According to transition-state theory on optB88-vdW//r²SCAN+rVV10, the reaction F* + BuSH → SBu* + HF (BuSH = butanethiol) on a-Si₃N₄ with 4.3 F/nm² and 4.3 NH/nm² (A = 1.16 nm², P = 10 Pa) (remark: r2SCAN+rVV10 missed its lab check on sticking probabilities; its edge-sharing tetrahedra may be unusually reactive; one patch of a glass that a learned potential made; the slab has a lower form) has a common logarithm of the net per-site reaction rate in s⁻¹ at 150 °C, competition from other reactions ignored of -13.2, a common logarithm of the net per-site reaction rate in s⁻¹ at 250 °C, competition from other reactions ignored of -10.9, a common logarithm of the net per-site reaction rate in s⁻¹ at 350 °C, competition from other reactions ignored of -9.4 and a common logarithm of the net per-site reaction rate in s⁻¹ at 450 °C, competition from other reactions ignored of -8.2.
At the collision-limit rate theory on r²SCAN-D4//ωB97X-D3(BJ) level, the gas-phase reaction SnCl₂ + CH₃OH → Sn(CH₃O)Cl + HCl (remark: the same calculation in ωB97M-V missed its lab check on rates; no saddle was found, and the real rate may be far lower) shows a log10 k_∞ at 100 °C (upper limit, k_∞ in cm³ molecule⁻¹ s⁻¹) of -16.9, a log10 k_∞ at 200 °C (upper limit, k_∞ in cm³ molecule⁻¹ s⁻¹) of -15.4, a log10 k_∞ at 300 °C (upper limit, k_∞ in cm³ molecule⁻¹ s⁻¹) of -14.5 and a log10 k_∞ at 400 °C (upper limit, k_∞ in cm³ molecule⁻¹ s⁻¹) of -13.8.
According to ωB97X-D3(BJ), the reactant complex of the gas-phase reaction Ru(C2H5)Cp(CO) + Si(OOH)(OSiH3)3 → RuH(OOSi(OSiH3)3)(C2H5)Cp(CO) (singlet; second reactant: a molecular model of a hydroperoxide; surface modeled: silica) has an entropy relative to the separated reactants at 298 K and 1 bar of -212.0 J/(mol K) and a net charge of the first reactant fragment from Hirshfeld population analysis of 0.14 e.
According to rev-vdW-DF2, the adsorbate cyclo[C(CH₂CH₃)CH₂CH₂CH₂CH₂] on an IrAl(110) slab with Al and Ir both in the terminating layer (remark: this method missed its lab check) has an E_f (vs. CH₄(g), H₂(g)) of 4.81 eV.
According to scalar-relativistic r²SCAN, the Co–Mo pair (neutral atoms, isolated) (in the lowest electronic state located) has an energy of the second-lowest electron configuration found relative to the lowest at r = 1.6 Å of 0.09 eV, an energy of the second-lowest electron configuration found relative to the lowest at r = 1.8 Å of 0.10 eV and an energy of the second-lowest electron configuration found relative to the lowest at r = 2 Å of 0.14 eV.
According to r²SCAN+rVV10//rev-vdW-DF2, the reaction tmm* → CH2C(CH)CH2* + H* on Ru(0001) (tmm: trimethylenemethane) (remark: not checked against measurements) has a reaction energy for separately adsorbed reactants and products of 0.14 eV.
At the CCSD(T)//ωB97X-D3(BJ) level, the gas-phase dissociative ionization e⁻ + Hacnac → acnac + H⁺ + 2 e⁻ (parent molecule: 4-methylamino-3-penten-2-one, acnac: the neutral radical of the 4-methylamino-3-penten-2-onato ligand) shows a 0 K thermochemical limit for the reaction of 17.64 eV.
According to r²SCAN+rVV10//rev-vdW-DF2, AlCl* + * → Al* + Cl* on Cu(111), with * a surface site (remark: this method puts whole depositions too far uphill) has a reaction energy for separately adsorbed reactants and products of 0.81 eV.